crystal; symmetry; theory; incompressibility [GPa]
TaPt4; No. 87; EAM (force field); 206
AgInSeTe; Cc; PET-MAD-S 1.6 (machine-learned potential); 43